Task: estimate the HSE06 hybrid DFT result for Br_Te in CdMg3Te4 (P-43m, no. 215) (atomically ordered alloy) (remark: this charge state isn't settled).
Answer: minimum Br–Mg interatomic distance in charge state -1 2.57 Å and Br off-site displacement, q = -1 0.87 Å